As2CdGe (P-4m2); PBEsol; near-Fermi-level density of states (DOS, window half-width ≈ 0.4 eV) 0.229 states/eV per atom
Hf4SnSe8Te2 (P3m1), Sb substituting for Te (site 1 of 2), 1 in 6; HSE06+D3(BJ); near-Fermi-level density of states (DOS, window half-width ≈ 0.4 eV) 0.102 states/eV per atom